Within r2SCAN+rVV10, rhombohedral Zn3InPSe3 (No. 160) is found to have a bulk modulus of 67 GPa.
Within r2SCAN+U, tetragonal HgHfV2O8 (No. 82) is found to have a bulk modulus of 166 GPa.
Within r2SCAN+U, rhombohedral CrV(BO3)2 (No. 148) is found to have a bulk modulus of 210 GPa.
Within r2SCAN+U+rVV10, rhombohedral Cr3VO6 (No. 146) is found to have a bulk modulus of 237 GPa.
Within r2SCAN+U, triclinic W3Si2O13 (No. 2) is found to have a bulk modulus of 44 GPa.
Within DFT-r2SCAN, tetragonal BiAsO4 (No. 88) is found to have a bulk modulus of 143 GPa.
Within r2SCAN+rVV10, monoclinic K2AlOHF5 (No. 3) is found to have a bulk modulus of 33 GPa.
Within DFT-r2SCAN, Ga2Al4S9 (Cc) is found to have a bulk modulus of 37 GPa.
orthorhombic La2VO5 (No. 62) was studied in r2SCAN+U, where its bulk modulus equals 117 GPa.
Within DFT-r2SCAN, Cu2GaAlSe4 (I-4) is found to have a bulk modulus of 71 GPa.
wurtzite-derived MgGeN2 was studied in r2SCAN+rVV10, where its bulk modulus equals 165 GPa.
orthorhombic Cd7Ga3Sb3S7 (No. 25) was studied in DFT-r2SCAN, where its bulk modulus equals 57 GPa.